Ti3MoCo2 in P4/mmm was studied in EAM (force field) (remark: without LO-TO splitting), where its highest-frequency Γ mode without LO–TO splitting equals 267 1/cm.
Zn2In2S5 in R3m was studied in PBEsol+D3 (remark: doubtful: it includes the strain energy of another functional's geometry), where its formation energy from the elements equals -0.68 eV per atom.
Within BEEF-vdW, Sr2Ca2Bi2S in I4/mmm (remark: doubtful: it includes the strain energy of another functional's geometry) is found to have a formation energy from the elements of -1.28 eV per atom.
Within DFT-PBEsol, a neutral Au antisite on the Mg site (site 2 of 2) in Mg2Au in Pnma (periodic cell with 24 atoms) is found to have a density of states N(E) averaged over approximately EF ± 0.4 eV of 0.331 states/eV per atom.
Within DFT-PBEsol, a neutral Co vacancy (next to 4 B, 4 Co and 7 Fe) in Fe5Co3B4 in Cm (36-atom cell, from the pure elements) is found to have an E_f of 1.99 eV.
Within DFT-PBEsol, MgZrNi2Bi2(1 1 0) surface in I-42d (film thickness 4.4 Å) is found to have an ionisation energy of 4.01 eV.
Within PET-MAD-S 1.6 (machine-learned potential), Rh3Cu7 in C2/m is found to have a volume per atom of 12.3 Å³ per atom.
Within DFT-r2SCAN, Mg2GeO4 in Pbam (remark: doubtful: this method may have relaxed the cell to another structure than the given one) is found to have a directional harmonic mean hole mass ⟨1/mh*⟩⁻¹ of 3.779 mₑ.
A neutral V-on-Mo antisite in a sheet of MoVS4 (36-atom cell) was studied in N12, where its density of states N(E) averaged over approximately EF ± 0.4 eV equals 0.579 states/eV per atom.
Within r2SCAN+SOC, a neutral vacancy on the Si sublattice (site 3 of 3) in La2Pd3InSi4 in P-4m2 (30-atom supercell, elemental reference states) (remark: doubtful: it includes the strain energy of another functional's geometry) is found to have an E_f of 1.26 eV.
Within rev-vdW-DF2, Hf3ZrSe6Te2 in P2/m is found to have a density of states N(E) averaged over approximately EF ± 0.4 eV of 0.170 states/eV per atom.
Within HSE12s, Ti4Ru5Ga in P4/mmm is found to have a density of states N(E) averaged over approximately EF ± 0.2 eV of 0.178 states/eV per atom.
A P substitutional on S (site 1 of 2) in In3Ga3S2Te4 in Cm (1 in every 6 substituted) was studied in HSE06+D3(BJ) (remark: doubtful), where its substitution energy E_sub equals 2.02 eV.
Neutral interstitial N in MgZr3N in Cmcm (30-atom supercell, elemental reference states) was studied in DFT-r2SCAN, where its E_f equals -3.02 eV.
Pb4SnSSe4(1 1 0) surface in C2/m (film thickness 8.1 Å) was studied in rev-vdW-DF2, where its ionisation energy equals 4.87 eV.
Within PBEsol+SOC, CoIn2(1 0 1) surface in I4/mcm (film thickness 6.3 Å) is found to have a density of states N(E) averaged over approximately EF ± 0.2 eV of 0.769 states/eV per atom and a max. abs. orbital moment on a single atom of 0.082 Bohr magnetons.